Q: What does DFT (r2SCAN) give for a neutral Hf monovacancy in NbHfCN (P-6m2) (32-atom cell)?
A: The density of states within about 0.4 eV of the Fermi level is 0.240 states/eV per atom.

Task: estimate the rev-vdW-DF2 result for Cl incorporated on the O sublattice in a sheet of vanadium(III) oxide bromide (25% Cl).
Answer: density of states within about 0.4 eV of the Fermi level 0.633 states/eV per atom, spin polarisation near the Fermi level 84.54 %, net spin moment of the cell 9.013 μB and largest spin moment on one atom 2.157 μB

Task: estimate the DFT-PBE result for P incorporated on the N sublattice in δ′-niobium(III) nitride (25% P).
Answer: density of states within about 0.4 eV of the Fermi level 0.399 states/eV per atom

Q: What does vdW-DF give for Re incorporated on the Mo sublattice (site 2 of 2) in SnMo3S8 (P-6m2) (8.33% Re) (remark: doubtful: the average over energy may be far from the value at the Fermi level itself, and can even change the other way)?
A: The density of states within about 0.4 eV of the Fermi level is 0.219 states/eV per atom.

Task: estimate the PW91 result for ZrTi2N3 (P-3m1).
Answer: density of states within about 0.4 eV of the Fermi level 0.373 states/eV per atom

Task: estimate the DFT-PBEsol result for TiZrSi4 (Amm2).
Answer: density of states within about 0.4 eV of the Fermi level 0.284 states/eV per atom

Task: estimate the DFT (r2SCAN) result for a neutral Ru-on-Mo antisite defect in CoRuMo2 (P4/mmm) (32-atom cell).
Answer: density of states within about 0.4 eV of the Fermi level 0.872 states/eV per atom

Task: estimate the DFT (r2SCAN) result for a neutral interstitial C atom in cubic lutetium dihydride (24-atom cell).
Answer: density of states within about 0.4 eV of the Fermi level 0.121 states/eV per atom

Task: estimate the DFT (LDA) result for W incorporated on the Mo sublattice in alpha-molybdenum digermanide (25% W).
Answer: density of states within about 0.4 eV of the Fermi level 0.147 states/eV per atom

Q: What does DFT-PBEsol give for a neutral Si monovacancy (next to 3 Hf and 3 Ti) in TiNb2HfSi4 (R3m) (32-atom cell)?
A: The density of states within about 0.4 eV of the Fermi level is 0.582 states/eV per atom.

Task: estimate the WC result for Cu4SnN4 (P-43m).
Answer: density of states within about 0.4 eV of the Fermi level 0.710 states/eV per atom

Task: estimate the DFT (LDA) result for Se incorporated on the S sublattice (site 3 of 4) in ReMoS4 (P-1) (1 in 16) (remark: doubtful: the cells may differ in a second way, such as a distortion that only some of them made, so their differences needn't come from the stated change).
Answer: density of states within about 0.4 eV of the Fermi level 0.383 states/eV per atom